Simulation summary

Li4AlRhO6 [C2]
functional: r2SCAN meta-GGA
calculated band-gap energy: 0.00 eV

SrCaMnO4 [I4mm, tetragonal]
functional: HSE06 hybrid DFT
calculated band-gap energy: 2.45 eV

NiAgZn2 [R-3m]
functional: r2SCAN meta-GGA
calculated band-gap energy: 0.00 eV

CeMn(AsO4)2 [I-4m2, tetragonal]
functional: HSE06 hybrid DFT
calculated band-gap energy: 2.74 eV

La2CoPdO6 [P21/c]
functional: HSE06 hybrid DFT
calculated band-gap energy: 2.27 eV

BaMgZn2Ge2 [P-3m1, trigonal]
functional: HSE06 hybrid DFT
calculated band-gap energy: 0.00 eV

Cs2MgPo2 [Ibam]
functional: HSE06 hybrid DFT
calculated band-gap energy: 2.29 eV

Zn2V4O9 [P-1, triclinic]
functional: HSE06 hybrid DFT
calculated band-gap energy: 0.68 eV

MoPt2Ge2Si [Pmc2_1, orthorhombic]
functional: HSE06 hybrid DFT
calculated band-gap energy: 0.00 eV

Ca2AlVO5 [Cm, monoclinic]
functional: HSE06 hybrid DFT
calculated band-gap energy: 2.64 eV

LaYNiPt [Amm2]
functional: r2SCAN meta-GGA
calculated band-gap energy: 0.00 eV

PaOTeBr [R3m, rhombohedral]
functional: HSE06 hybrid DFT
calculated band-gap energy: 0.84 eV